{"formula": "cubic ZnSe", "case": "substitutional germanium on the zinc site, charge state +2, free-carrier scattering neglected", "xc": "r²SCAN + T-matrix and Boltzmann transport", "remark": "this method missed its lab check on dopants that give free carriers; the defect's scattering is probably a little low; the change in the bonds probably reaches beyond the atoms calculated", "κL at room temperature with 1 × 10¹⁷ defects/cm³ [W m⁻¹ K⁻¹]": 18.2, "κL at room temperature with 1 × 10¹⁸ defects/cm³ [W m⁻¹ K⁻¹]": 18.1, "κ_lat(300 K) at a defect concentration of 1×10¹⁹ cm⁻³ [W m⁻¹ K⁻¹]": 17.7, "lattice contribution to the thermal conductivity at room temperature with 1 × 10²⁰ defects per cm³ [W m⁻¹ K⁻¹]": 14.6, "kL (300 K, defect conc. 1e21 cm⁻³) [W m⁻¹ K⁻¹]": 8.40}
{"formula": "cubic ZnTe", "case": "substitutional silicon on the zinc site, neutral, Si relaxed off-center, resembling a vacancy-interstitial pair", "xc": "PBEsol (partly with r²SCAN force constants) + T-matrix and Boltzmann transport", "remark": "the same calculation in r2SCAN missed its lab check", "κL at room temperature with 1 × 10¹⁷ defects/cm³ [W m⁻¹ K⁻¹]": 21.6, "κL at room temperature with 1 × 10¹⁸ defects/cm³ [W m⁻¹ K⁻¹]": 21.2, "κ_lat(300 K) at a defect concentration of 1×10¹⁹ cm⁻³ [W m⁻¹ K⁻¹]": 18.6, "lattice contribution to the thermal conductivity at room temperature with 1 × 10²⁰ defects per cm³ [W m⁻¹ K⁻¹]": 10.2, "kL (300 K, defect conc. 1e21 cm⁻³) [W m⁻¹ K⁻¹]": 3.68}